First-principles data

HSE gives Be on Ga's site in wurtzite GaN [P63mc] (in its lowest form at each charge) (remark: not checked against measurements) a minimum principal component of the elastic dipole tensor for q = 0 (positive = expansive) of -5.7 eV, a median of the three elastic dipole tensor eigenvalues for the defect with charge 0 (positive when the crystal tends to expand) of -5.7 eV and a largest eigenvalue of the defect force-dipole tensor at charge 0 (positive when the defect expands the lattice) of -1.2 eV.
GGA-PBEsol gives an interstitial boron atom in sinoite (Si2N2O) (at the lowest point of the migration energy curve) (remark: not checked against measurements) a lowest eigenvalue of the elastic dipole tensor in charge state -1, with the Fermi level at the VBM (positive for lattice expansion) of 3.2 eV, an intermediate principal double-force moment of the defect (elastic dipole, positive = expansive), charge -1, Fermi level at the top of the valence band of 7.5 eV and a largest elastic dipole eigenvalue at charge -1, Fermi energy at the valence-band maximum (positive if the lattice expands) of 19.6 eV.
r²SCAN gives Cd on Ti's site in alpha-Ti [P63/mmc] (remark: the same calculation in PBEsol missed its lab check) a lowest principal value of the force dipole tensor (positive when it dilates the crystal) of 0.9 eV, a second-largest principal component of the elastic dipole tensor (positive if the defect expands the lattice) of 0.9 eV and a maximum eigenvalue of the elastic dipole tensor Pij (positive = expansive) of 3.6 eV.
GGA-PBEsol gives an interstitial chlorine atom in bixbyite In2O3 [Ia-3] (at the lowest point of the migration energy curve) (remark: not checked against measurements) a lowest eigenvalue of the elastic dipole tensor in charge state -1, with the Fermi level at the VBM (positive for lattice expansion) of 12.1 eV, an intermediate principal double-force moment of the defect (elastic dipole, positive = expansive), charge -1, Fermi level at the top of the valence band of 26.5 eV and a largest elastic dipole eigenvalue at charge -1, Fermi energy at the valence-band maximum (positive if the lattice expands) of 26.5 eV.
GGA-PBEsol predicts that a complex of zirconium incorporated on the hafnium sublattice and a hafnium vacancy defect in monoclinic HfO2 (at the lowest point of the migration energy curve) (remark: a rival form or path lies close; not checked against measurements) has a lowest eigenvalue of the elastic dipole tensor in charge state -4, with the Fermi level at the VBM (positive for lattice expansion) of 6.9 eV, an intermediate principal double-force moment of the defect (elastic dipole, positive = expansive), charge -4, Fermi level at the top of the valence band of 8.9 eV and a largest elastic dipole eigenvalue at charge -4, Fermi energy at the valence-band maximum (positive if the lattice expands) of 24.1 eV.
r²SCAN gives interstitial As in MgO [Fm-3m] (in the lowest form on its migration path) (remark: not checked against measurements) a lowest eigenvalue of the elastic dipole tensor in charge state -1, with the Fermi level at the VBM (positive for lattice expansion) of 37.2 eV, an intermediate principal double-force moment of the defect (elastic dipole, positive = expansive), charge -1, Fermi level at the top of the valence band of 44.4 eV and a largest elastic dipole eigenvalue at charge -1, Fermi energy at the valence-band maximum (positive if the lattice expands) of 44.4 eV.
HSEsol gives a complex of arsenic incorporated on the silicon sublattice and an oxygen vacancy defect in alpha-quartz SiO2 [P3_221] (most stable geometry for each charge state) (remark: not checked against measurements) a lowest eigenvalue of the elastic dipole tensor in charge state -1, with the Fermi level at the VBM (positive for lattice expansion) of -3.6 eV, an intermediate principal double-force moment of the defect (elastic dipole, positive = expansive), charge -1, Fermi level at the top of the valence band of 0.6 eV and a largest elastic dipole eigenvalue at charge -1, Fermi energy at the valence-band maximum (positive if the lattice expands) of 5.3 eV.
r²SCAN gives a complex of substitutional arsenic and substitutional magnesium in diamond (C) (most stable geometry for each charge state) a minimum principal component of the elastic dipole tensor for q = 0 (positive = expansive) of 24.6 eV, a median of the three elastic dipole tensor eigenvalues for the defect with charge 0 (positive when the crystal tends to expand) of 67.8 eV and a largest eigenvalue of the defect force-dipole tensor at charge 0 (positive when the defect expands the lattice) of 67.8 eV.
DD-r²SCAN predicts that a complex of boron incorporated on the aluminum sublattice and germanium incorporated on the aluminum sublattice in wurtzite AlN [P6_3mc] (most stable geometry for each charge state) (remark: not checked against measurements) has a lowest eigenvalue of the elastic dipole tensor in charge state +1, with the Fermi level at the VBM (positive for lattice expansion) of -18.0 eV, an intermediate principal double-force moment of the defect (elastic dipole, positive = expansive), charge +1, Fermi level at the top of the valence band of -16.7 eV and a largest elastic dipole eigenvalue at charge +1, Fermi energy at the valence-band maximum (positive if the lattice expands) of -6.4 eV.
DD-r²SCAN predicts that an aluminum–arsenic divacancy in B3 AlAs (most stable geometry for each charge state) (remark: not checked against measurements) has a minimum principal component of the elastic dipole tensor for q = 0 (positive = expansive) of -3.2 eV, a median of the three elastic dipole tensor eigenvalues for the defect with charge 0 (positive when the crystal tends to expand) of 1.9 eV and a largest eigenvalue of the defect force-dipole tensor at charge 0 (positive when the defect expands the lattice) of 1.9 eV.
HSE gives P on Ge's site next to Sb on Si's site in zinc-blende SiGe [F-43m] (an ordered alloy, in its lowest form at each charge) (remark: not checked against measurements) a lowest eigenvalue of the elastic dipole tensor in charge state +1, with the Fermi level at the VBM (positive for lattice expansion) of 2.4 eV, an intermediate principal double-force moment of the defect (elastic dipole, positive = expansive), charge +1, Fermi level at the top of the valence band of 2.4 eV and a largest elastic dipole eigenvalue at charge +1, Fermi energy at the valence-band maximum (positive if the lattice expands) of 10.8 eV.
DD-r²SCAN gives manganese incorporated on the germanium sublattice in rutile GeO2 [P4_2/mnm] (most stable geometry for each charge state) (remark: the supercell may bias an open shell's anisotropy; not checked against measurements) a minimum principal component of the elastic dipole tensor for q = 0 (positive = expansive) of -0.7 eV, a median of the three elastic dipole tensor eigenvalues for the defect with charge 0 (positive when the crystal tends to expand) of 0.1 eV and a largest eigenvalue of the defect force-dipole tensor at charge 0 (positive when the defect expands the lattice) of 0.5 eV.
r²SCAN predicts that substitutional gold in Si-I (most stable geometry for each charge state) (remark: the spin is unsure) has a minimum principal component of the elastic dipole tensor for q = 0 (positive = expansive) of -5.3 eV, a median of the three elastic dipole tensor eigenvalues for the defect with charge 0 (positive when the crystal tends to expand) of 0.7 eV and a largest eigenvalue of the defect force-dipole tensor at charge 0 (positive when the defect expands the lattice) of 8.9 eV.
r²SCAN predicts that a complex of interstitial oxygen and interstitial oxygen in monoclinic ZrO2 [P2_1/c] (most stable geometry for each charge state) (remark: not checked against measurements) has a lowest eigenvalue of the elastic dipole tensor in charge state +2, with the Fermi level at the VBM (positive for lattice expansion) of 4.1 eV, an intermediate principal double-force moment of the defect (elastic dipole, positive = expansive), charge +2, Fermi level at the top of the valence band of 12.4 eV and a largest elastic dipole eigenvalue at charge +2, Fermi energy at the valence-band maximum (positive if the lattice expands) of 15.4 eV.
HSE gives zirconium incorporated on the aluminum sublattice in sapphire (Al2O3) (most stable geometry for each charge state) (remark: the supercell may bias an open shell's anisotropy; not checked against measurements) a minimum principal component of the elastic dipole tensor for q = 0 (positive = expansive) of 15.4 eV, a median of the three elastic dipole tensor eigenvalues for the defect with charge 0 (positive when the crystal tends to expand) of 20.5 eV and a largest eigenvalue of the defect force-dipole tensor at charge 0 (positive when the defect expands the lattice) of 22.3 eV.
r²SCAN gives substitutional silicon in hexagonal close-packed Ru (remark: the same calculation in PBEsol missed its lab check) a lowest principal value of the force dipole tensor (positive when it dilates the crystal) of -2.8 eV, a second-largest principal component of the elastic dipole tensor (positive if the defect expands the lattice) of -2.8 eV and a maximum eigenvalue of the elastic dipole tensor Pij (positive = expansive) of -0.8 eV.
r²SCAN predicts that an interstitial silver atom in hexagonal La2O3 [P-3m1] (at the lowest point of the migration energy curve) (remark: not checked against measurements) has a lowest eigenvalue of the elastic dipole tensor in charge state +1, with the Fermi level at the VBM (positive for lattice expansion) of 8.1 eV, an intermediate principal double-force moment of the defect (elastic dipole, positive = expansive), charge +1, Fermi level at the top of the valence band of 8.1 eV and a largest elastic dipole eigenvalue at charge +1, Fermi energy at the valence-band maximum (positive if the lattice expands) of 9.3 eV.
r²SCAN predicts that an interstitial fluorine atom in wurtzite ZnO (at the lowest point of the migration energy curve) (remark: a rival form or path lies close; not checked against measurements) has a lowest eigenvalue of the elastic dipole tensor in charge state -1, with the Fermi level at the VBM (positive for lattice expansion) of 5.1 eV, an intermediate principal double-force moment of the defect (elastic dipole, positive = expansive), charge -1, Fermi level at the top of the valence band of 5.2 eV and a largest elastic dipole eigenvalue at charge -1, Fermi energy at the valence-band maximum (positive if the lattice expands) of 5.2 eV.
r²SCAN gives B on Si's site in C54 TiSi2 [Fddd] (remark: not checked against measurements) a lowest principal value of the force dipole tensor (positive when it dilates the crystal) of -7.4 eV, a second-largest principal component of the elastic dipole tensor (positive if the defect expands the lattice) of -4.6 eV and a maximum eigenvalue of the elastic dipole tensor Pij (positive = expansive) of -4.2 eV.
GGA-PBEsol predicts that interstitial Au in 4H-SiC [P63mc] (in the lowest form on its migration path) (remark: a rival form or path lies close; not checked against measurements) has a lowest eigenvalue of the elastic dipole tensor in charge state -1, with the Fermi level at the VBM (positive for lattice expansion) of 23.1 eV, an intermediate principal double-force moment of the defect (elastic dipole, positive = expansive), charge -1, Fermi level at the top of the valence band of 23.6 eV and a largest elastic dipole eigenvalue at charge -1, Fermi energy at the valence-band maximum (positive if the lattice expands) of 38.8 eV.
RPBE gives a complex of ruthenium incorporated on the cobalt sublattice and a cobalt vacancy defect in fluorite-type CoSi2 (at the lowest point of the migration energy curve) (remark: a rival form or path lies close; not checked against measurements) a lowest principal value of the force dipole tensor (positive when it dilates the crystal) of -2.1 eV, a second-largest principal component of the elastic dipole tensor (positive if the defect expands the lattice) of 1.1 eV and a maximum eigenvalue of the elastic dipole tensor Pij (positive = expansive) of 3.3 eV.
r²SCAN predicts that silver incorporated on the aluminum sublattice in L12 Al3Sc (remark: not checked against measurements) has a lowest principal value of the force dipole tensor (positive when it dilates the crystal) of 0.4 eV, a second-largest principal component of the elastic dipole tensor (positive if the defect expands the lattice) of 1.9 eV and a maximum eigenvalue of the elastic dipole tensor Pij (positive = expansive) of 1.9 eV.
HSE gives a complex of boron incorporated on the silicon sublattice and an interstitial hydrogen atom in zircon-type HfSiO4 (most stable geometry for each charge state) (remark: the pair may not be bound; not checked against measurements) a lowest eigenvalue of the elastic dipole tensor in charge state -2, with the Fermi level at the VBM (positive for lattice expansion) of 0.6 eV, an intermediate principal double-force moment of the defect (elastic dipole, positive = expansive), charge -2, Fermi level at the top of the valence band of 3.5 eV and a largest elastic dipole eigenvalue at charge -2, Fermi energy at the valence-band maximum (positive if the lattice expands) of 12.7 eV.
HSEsol predicts that a vacancy of Be in wurtzite BeO [P63mc] (in its lowest form at each charge) (remark: not checked against measurements) has a lowest eigenvalue of the elastic dipole tensor in charge state -1, with the Fermi level at the VBM (positive for lattice expansion) of -4.4 eV, an intermediate principal double-force moment of the defect (elastic dipole, positive = expansive), charge -1, Fermi level at the top of the valence band of 8.9 eV and a largest elastic dipole eigenvalue at charge -1, Fermi energy at the valence-band maximum (positive if the lattice expands) of 8.9 eV.